First-principles data

Nb2CaSrO6 (space group I-42m, no. 121) / vdW-DF-C09 / DOS within ~0.2 eV of E_F: 0.281 states/eV per atom
CaCu4Si3 (space group P4/mmm) / DFT (r2SCAN) / DOS within ~0.4 eV of E_F: 0.350 states/eV per atom
(010) Sn2STe surface (space group Pmc21, no. 26), 4.6 Å film / HISS / electron affinity χ: 3.8 eV
OsMgO4 (space group P2/c, no. 13) / DFT (r2SCAN) (remark: doubtful) / ΔH_f: -1.7 eV atom⁻¹